{"compound": "YRh2PtB", "space_group": "P4/mmm", "method": "HSE06", "density of states within about 0.2 eV of the Fermi level [states/eV per atom]": 0.040}
{"compound": "SrGa2H2", "space_group": "P-3m1", "method": "PBEsol+SOC", "density of states within about 0.2 eV of the Fermi level [states/eV per atom]": 0.048}